First-principles data

Q: What does r²SCAN give for tetragonal MnNi₂Pt in P4/mmm, no. 123?
A: The E_form is -0.36 eV per atom.

Experimentally, InCl3 (C2/m) has a formation enthalpy of -128.4 kcal/mol, or -1.392 eV/atom (298 K).
Q: What does r²SCAN give for monoclinic InCl₃ in C2/m, no. 12?
A: The E_form is -1.40 eV per atom.

Task: estimate the r²SCAN+rVV10 result for orthorhombic ordered Mg₀.₅Zn₀.₅GeAs₂ in P222₁, no. 17.
Answer: E_form 0.06 eV per atom

Q: What does r²SCAN give for CaAlSi in Pnma?
A: The E_form is -0.41 eV per atom.

Q: What does r²SCAN give for PaCu3 in Pmmn?
A: The E_form is 0.10 eV per atom.

Task: estimate the HSE result for Cu4Si5S8 in I-4.
Answer: E_form -0.50 eV per atom

Q: What does r²SCAN+rVV10 give for monoclinic KTlGa₂Te₃ in P2/m, no. 10?
A: The E_form is -0.61 eV per atom.

Task: estimate the r²SCAN+U+rVV10 result for inverse spinel NiGa₂O₄ in Imma, no. 74.
Answer: E_form -1.95 eV per atom

Q: What does r²SCAN give for rhombohedral ZrGe₃As₄ in R3̄m, no. 166?
A: The E_form is -0.12 eV per atom.

Q: What does HSEsol give for orthorhombic OsGaAl in Fdd2, no. 43?
A: The E_form is -0.52 eV per atom.

Task: estimate the r²SCAN+rVV10 result for cubic CuBe in Pm3̄m, no. 221.
Answer: E_form -0.11 eV per atom

Task: estimate the optB86b-vdW result for half-Heusler ScPdSb in F4̄3m, no. 216.
Answer: E_form -1.04 eV per atom